| crystal | symmetry | system | theory | remark | result |
|---|---|---|---|---|---|
| gaseous AlMeF2⁺ | - | doublet, cation of: difluoro(methyl)aluminium | ωB97X-D3(BJ) | - | charge on the Al atom from Hirshfeld population analysis (HPA) 1.02 e; net Hirshfeld charge on the Me ligand 0.41 e; Hirshfeld charge q(F) per atom -0.22 e; Hirshfeld spin on Al 0.19; CH3 spin population (Hirshfeld) 0.74; Hirshfeld atomic spin population of each F 0.04 |
| wurtzite gallium(III) nitride | No. 186 | strontium substitutional on gallium | DFT-HSE06 | not checked against measurements | q_max (stable charge states) 1 e; lowest stable net charge -1 e |
| α-AlF₃ (011̄2) surface with one additional AlF₃ unit on it | - | ligand transfer F* + Hacac → acac* + HF, which hands acac to the added Al atom (originally bonded to 5 F), 1.92 nm² cell | ωB97M-V//r²SCAN+rVV10 | r2SCAN+rVV10 missed its lab check on barriers; a higher saddle may lie on the way; a lower path may exist; the barrier may be largely the molecule's release from another site; the saddle may be that of another motion | Ea from the adsorbed state 1.79 eV; transition-state energy relative to the separated reactants -0.50 eV; reverse activation barrier relative to the adsorbed products 1.01 eV; overall barrier including desorption (largest rise from any state to a later one) 1.79 eV |
| adsorbed NH₃ + adsorbed O → adsorbed NH₂ + adsorbed OH on Al-terminated RuAl(100) | - | - | harmonic transition-state theory on r²SCAN+rVV10//rev-vdW-DF2 | the same calculation in rev-vdW-DF2 missed its lab check on barriers | log10(k_rev/s⁻¹) at 300 °C, per site at unit coverages 10.1 |